Calculated properties

- Ca2LaN2 [R-3m, no. 166], neutral point defect V_La, supercell of 35 atoms: LDA density of states within about 0.4 eV of the Fermi energy 0.213 states/eV per atom